Simulation summary

DD-PBE0 on HSE06 geometries gives the F_O–Nb_Hf complex in monoclinic HfO2 (charge -1, spin 1/2, on the O site with 3 Hf at a mean 2.08 Å, about C1 symmetry, nucleus: Hf with 7 O at 2.05 to 2.26 Å, 5.69 Å from the atom with the most spin) (remark: hardly checked against measurements for such a metal; this charge is never the stable one; the isotropic part lacks core polarization) a ¹⁷⁷Hf Fermi contact hyperfine interaction of -6.02 MHz and a ¹⁷⁷Hf dipolar HFC A_dip (A∥ = A_iso + 2A_dip) of 0.18 MHz.